Calculated properties

Compound, Space group, Method, Density of states within about 0.2 eV of the Fermi energy [states/eV per atom]
NiAl2, C2/m, LDA, 0.418